Task: estimate the HSE result for monoclinic Ca3MgGe2Te2O14 in C2/m, #12.
Answer: calculated band-gap energy 3.9 eV